Calculated properties

Crystal; Space group; Case; Functional; Result
In₄As₂NP; Cm; +3% uniaxial strain along [001], other dimensions held; HSE06; "energy relative to the unstrained cell 6.990 meV/atom; uniaxial stress, positive in tension 3.145 GPa"
CdZn₃O₄; P-4m2; -0.5% uniaxial strain along [001]; r2SCAN; "energy relative to the unstrained cell 0.047 meV/atom; uniaxial stress, positive in tension -0.235 GPa"
TaMnIrAl; F-43m; -0.75% uniaxial strain along [111]; MACE-MPA-0 (machine-learned potential); "energy relative to the unstrained cell 0.815 meV/atom; uniaxial stress, positive in tension -2.473 GPa"
Al₃P₂As; Imm2; +1.6% biaxial strain in the (001) plane, other dimensions held; PET-OMAD-S (machine-learned potential); "energy relative to the unstrained cell 5.705 meV/atom; mean in-plane stress, positive in tension 2.605 GPa"